r2SCAN meta-GGA gives Ga_Si in GeSi2O6 (#5) (25% Ga doping) a unit-cell parameter a of 8.647 angstrom, a cell parameter along the b axis of 4.950 angstrom, a cell parameter along the c axis of 5.596 angstrom, a mean distance between the dopant and its 4 nearest neighbours of 1.824 angstrom and a relative change in volume per atom of 3.054 %. DFT (PBE) predicts that a (110)-oriented surface of indium gallium phosphide InGa2P3 (#36) (d_slab = 3.9 Å) has an electron affinity of 3.5 eV. DFT-LDA predicts that Ga_Sn in niobium tin sulfide NbSnS4 (#164) (1 out of 4) has a density of states within about 0.4 eV of the Fermi energy of 0.418 states/eV per atom. In experiments on MgSiO3 (enstatite, Pbca), the Debye temperature is 731 K (298 K, from elastic constants, from room-temperature elastic moduli). DFT (PBE) predicts that MgSiO3 (#12) has a Debye temperature from elastic wave velocities of 650.9 K. DFT (PBE) predicts that intermetallic Re3Ni (0001) (#194) (d_slab = 6.6 Å) has a surface energy γ of 2.9 J m-2. rVV10 predicts that Sb substituting for Se in MoSeTe (P63mc) (under +1% of biaxial strain in the (0001) plane, 1 in 8) (remark: doubtful: it includes the strain energy of another functional's geometry) has a substitutional energy of 2.0 eV. DFT (PBEsol) gives intermetallic Ti2Zn5Rh (#139) (remark: doubtful: the cell and its end members may not have kept one structure) an excess enthalpy over a mechanical mixture of Pm-3m TiRh3 and Pm-3m TiZn3 of 18.69 meV/atom. AM05 gives the ruthenium mercury boride Ru3HgB (#221) a density of states within about 0.4 eV of the Fermi energy of 1.288 states/eV per atom, a spin polarization near the Fermi level of -5.10 % and a maximum local spin moment of 0.180 Bohr magnetons.